| crystal | space group | case | functional | remark | on-site force constant of Ni along the softest direction [eV/Å²] | intermediate principal on-site spring constant k_mid of nickel [eV/Å²] | largest eigenvalue of the on-site force-constant matrix of Ni [eV/Å²] |
|---|---|---|---|---|---|---|---|
| 4H-SiC | P63mc | Ni on Si's site, 4H polytype, hexagonal (h) Si site, charge -1, 3 unpaired electrons | HSE06 | its small supercell probably lowers the symmetry; from a small supercell, whose images affect the defect strongly | 15.6 | 15.7 | 16.0 |